Calculated properties

At the PBEsol on HSE06 geometries level, Cd incorporated on the Ga sublattice next to Ca incorporated on the Ga sublattice in alpha-gallium mononitride (charge -1, spin 1/2, about Cs symmetry, nucleus: Cd with 4 N at 2.15 to 2.18 Å, part of the defect, 2.18 Å from the atom with the most spin) shows a net spin on the atom (in its Voronoi cell) of 0.029 electrons. At the DD-PBE0 on HSE06 geometries level, Si incorporated on the Hf sublattice next to C incorporated on the O sublattice in HfO2 (hafnium dioxide) (space group Pca21, #29) (charge -1, spin 1/2, on the O site with 4 Hf at a mean 2.18 Å, about C1 symmetry, nucleus: Hf with 6 O at 2.04 to 2.25 Å and 1 C at 2.32 Å, 2.32 Å from the atom with the most spin) (remark: this charge is never the stable one; the electron may be partly the host's own) shows a net spin on the atom (in its Voronoi cell) of 0.045 electrons.